First-principles data

Within SevenNet-0 (machine-learned potential), Pb3S2Se (P-3m1) (+0.75% uniaxial strain along [0001]) is found to have a lowest optical phonon at the zone centre (negative if imaginary) of 32.43 cm⁻¹.
SrFI (P6_3/mmc) was studied in GGA-PBE, where its lowest optical phonon at the zone centre (negative if imaginary) equals 48.58 cm⁻¹.
Within SevenNet-l3i5 (machine-learned potential), LiCa2LaTi4O12 (I4/mmm) is found to have a lowest optical phonon at the zone centre (negative if imaginary) of -186.2 cm⁻¹.
Mg5S4Se (R3m) was studied in GGA-PBE, where its lowest optical phonon at the zone centre (negative if imaginary) equals 43.35 cm⁻¹.
Zr3Sn3N8 (P-6) was studied in PET-OMAD-S (machine-learned potential), where its lowest optical phonon at the zone centre (negative if imaginary) equals -253.9 cm⁻¹.
Within PET-MAD-S 1.6 (machine-learned potential), AgCu2In (F-43m) is found to have a lowest optical phonon at the zone centre (negative if imaginary) of 106.9 cm⁻¹.
Si2GeSn (P3m1) (+2% biaxial strain in the (0001) plane, other dimensions held) was studied in GFN1-xTB (tight binding), where its lowest optical phonon at the zone centre (negative if imaginary) equals 43.72 cm⁻¹.
Within MACE-MPA-0 (machine-learned potential), Li6Se2ClI (P4/mmm) is found to have a lowest optical phonon at the zone centre (negative if imaginary) of -171.2 cm⁻¹.
Ga6AsSb5 (Cm) was studied in PET-MAD-S 1.6 (machine-learned potential), where its lowest optical phonon at the zone centre (negative if imaginary) equals 49.16 cm⁻¹.
Ag2Cu3 (R-3m) was studied in EAM (force field), where its lowest optical phonon at the zone centre (negative if imaginary) equals 51.22 cm⁻¹.
CrFeCoCu (F-43m) was studied in PET-OMat-S (machine-learned potential), where its lowest optical phonon at the zone centre (negative if imaginary) equals 156.5 cm⁻¹.
Within MEAM (force field), Fe8Co7Ni (P4/mmm) is found to have a lowest optical phonon at the zone centre (negative if imaginary) of 61.40 cm⁻¹.